First-principles data

As measured, BaCuSeF (P4/nmm) has a band gap of 3.0 eV (298 K, bulk sample, undoped). At the PBE0 level, BaCuSeF in P4/nmm, #129 (with r2SCAN cell and atomic positions) shows a theoretical band gap E_g of 3.24 eV.